Computed values

- Cd2GeSe4 (I-42m): PET-MAD-S 1.6 (machine-learned potential) mean atomic volume 28.7 A^3/atom
- Sc$_{5}$Si$_{2}$Bi (Fmmm), neutral antisite Si on the Bi sublattice, 32-atom simulation cell, with respect to the elemental phases: PET-MAD-S 1.6 (machine-learned potential) formation energy E$_{f}$ 0.47 eV
- CdAt$_{2}$, neutral antisite At on the Cd sublattice in a sheet, 36-atom host supercell: HSE06 (remark: doubtful) theoretical largest gap near E$_{F}$ 1.100 eV
- L12 TaRh3 (Pm-3m), Sn substituting for Ta, 1 in 8: PET-OMat-S (machine-learned potential) substitution energy 1.25 eV
- TaNbCAs (P$\bar{3}$m1): HSE06 electronic DOS in a window of about ±0.4 eV centered on the Fermi energy 0.267 states/eV per atom
- Ag$_{2}$NiGaF$_{8}$ (Cmmm), (010) surface, 7.4 Å thick: r2SCAN electronic DOS in a window of about ±0.2 eV centered on the Fermi energy 0.290 states/eV per atom, spin polarization near E$_{F}$ 83.10 %, maximum spin magnetic moment on a single atom 1.527 μ_B
- Nb$_{2}$MoCu (P4/mmm), neutral antisite Nb on the Cu sublattice, 32-atom host supercell: HISS electronic DOS in a window of about ±0.4 eV centered on the Fermi energy 0.598 states/eV per atom
- Pu$_{2}$Ni$_{2}$Sn (P4/mbm), Co incorporated on the Ni sublattice, 25% Co doping: LDA (remark: not the ground state; doubtful) electronic DOS in a window of about ±0.4 eV centered on the Fermi energy 2.691 states/eV per atom, spin polarization near E$_{F}$ 77.11 %, M$_{tot}$ per cell 19.2 μ_B, maximum spin magnetic moment on a single atom 4.875 μ_B
- Ga$_{6}$P$_{3}$As$_{2}$Sb (Cm), Ge incorporated on the As sublattice (site 2 of 2), on 1 of 6 sublattice sites: PBEsol substitution energy 0.92 eV
- Nb3Te (Pm-3n): r2SCAN electronic DOS in a window of about ±0.4 eV centered on the Fermi energy 0.485 states/eV per atom, polycrystalline shear modulus in the Voigt-Reuss-Hill approximation 93.56 GPa, VRH-averaged elastic modulus E 238.3 GPa, second-order elastic constant C$_{11}$ 322.4 GPa, second-order elastic constant C$_{12}$ 102.1 GPa, second-order elastic constant C$_{44}$ 83.88 GPa
- Ta$_{2}$Nb (I4/mmm), neutral Ta monovacancy, 27-atom supercell, Nb-rich conditions: PBEsol formation energy E$_{f}$ 3.18 eV
- Ba3Se2Po (P-3m1): r2SCAN harmonic mean of the directional hole effective masses 0.560 m_0
- LiBC$_{4}$N$_{4}$ (P$\bar{4}$3m), Zn incorporated on the B sublattice, on 1 of 4 sublattice sites: PET-OMat-S (machine-learned potential) substitution energy 2.60 eV
- Cu2ZnSnS4 (I-42m): HSE06 theoretical bandgap energy 1.31 eV
- MgSc2Hf (P4/mmm), neutral Sc vacancy, 48-atom cell: HSE06 electronic DOS in a window of about ±0.4 eV centered on the Fermi energy 0.707 states/eV per atom
- AsP, Zn incorporated on the As sublattice in a sheet, on 1 of 16 sublattice sites: HSE06 (remark: doubtful: a missing or small moment may come from starting with too little spin, or none) work function 5.74 eV
- KTeOF$_{3}$ (P2$_{1}$), vanadium incorporated on the Te sublattice, on 1 of 4 sublattice sites: PBEsol+SOC M$_{tot}$ per cell 1 μ_B, maximum spin magnetic moment on a single atom 0.973 μ_B, largest absolute orbital contribution to an atom's magnetic moment 0.025 μ_B
- Cr$_{2}$HfVN$_{4}$ (R3m): PET-OMat-S (machine-learned potential) (remark: without LO-TO splitting) top zone-centre optical mode 574 1/cm
- In7GaTe4Se4 (Pm), Bi substituting for Te (site 1 of 4), 1 in 8: r2SCAN+D3(BJ) (remark: doubtful: the moment doesn't fit the electron count, so bands are partly filled on this k-mesh) M$_{tot}$ per cell 0.556 μ_B, maximum spin magnetic moment on a single atom 0.186 μ_B
- Rb$_{3}$K$_{2}$CuAsP (R3m): HSE06 bulk modulus 19 GPa
- Ga$_{2}$PSb (Pmc2$_{1}$): HSE06 bulk modulus 67 GPa
- MoCo2Pt (I-4m2): PBEsol polycrystalline P-wave velocity 5.794 km s⁻¹, polycrystalline transverse sound velocity 3.105 km s⁻¹, θ$_{D}$ from elastic constants 444.0 K
- La$_{3}$RhPt$_{2}$In$_{3}$ (P31m): r2SCAN electronic DOS in a window of about ±0.4 eV centered on the Fermi energy 0.678 states/eV per atom
- ScTaO$_{4}$ (Pmn2$_{1}$): MACE-MPA-0 (machine-learned potential) enthalpy of formation -3.27 eV per atom
- NbNi$_{2}$Te$_{2}$Se (P$\bar{1}$): BEEF-vdW electronic DOS in a window of about ±0.4 eV centered on the Fermi energy 0.597 states/eV per atom
- ScTi2PtN (I4/mcm), (100) surface, 5.7 Å film: r2SCAN+SOC work function 2.98 eV
- TaCo$_{4}$Al$_{3}$ (I4/mmm), (100) surface, 4.1 Å thick: PET-OMat-S (machine-learned potential) E$_{surf}$ 1.99 J/m2
- InGa$_{2}$N$_{2}$As (Imm2), (100) surface, 6.9 Å thick: PET-OMat-S (machine-learned potential) E$_{surf}$ 0.61 J/m2
- MgSc$_{2}$O (R3m), (11$\bar{2}$0) surface, 9.6 Å thick: PBEsol E$_{surf}$ 1.23 J/m2
- Cd2Hg2ZnS5 (I-4m2), (100) surface, 6.1 Å film: PBEsol valence band maximum below the vacuum level 5.64 eV
- SrTlO$_{2}$Br (P2$_{1}$/m), (010) surface, 8.7 Å thick: HSE03 valence band maximum below the vacuum level 6.30 eV
- BaLu$_{2}$O$_{4}$ (I4$_{1}$/amd), S incorporated on the O sublattice, on 1 of 16 sublattice sites: HSE06 theoretical largest gap near E$_{F}$ 4.333 eV, theoretical highest occupied to lowest unoccupied eigenvalue gap 4.333 eV